First-principles data

Rh in Fm-3m, cleavage through a sheet of Os on Rh sites in the (111) plane, 4.0 Os per nm² or 1 per 4 primitive cells of the plane, neutral cell, cut between atomic planes 2.19 Å apart, with Os on the relaxed surface after cleaving by r2SCAN (remark: r2SCAN probably overstates the clean faces' magnetism) -> Bader charge of Os 0.06 e, shortest Os-Rh distance 2.577 Å, height of Os above the outermost host atom -0.11 Å
IrAl in Pm$\bar{3}$m, vacancy-assisted Os migration, on Ir's site, paired with a vacancy of Ir by r2SCAN -> Bader charge of Os (in the lowest state) -2.40 e, magnetic moment of Os (in the lowest state) 0 μB, relaxation volume (in the lowest state) -6.3 Å³, shortest Os-Al distance (in the lowest state) 2.57 Å, shortest Os-Ir distance (in the lowest state) 3.00 Å
RhSi in Pnma, Os migration by the interstitial mechanism, axes b < a < c by r2SCAN -> Bader charge of Os (at the transition state) -1.05 e, magnetic moment of Os (at the transition state) 0 μB, relaxation volume (at the transition state) 20.3 Å³, shortest Os-Si distance (at the transition state) 2.26 Å, shortest Os-Rh distance (at the transition state) 2.53 Å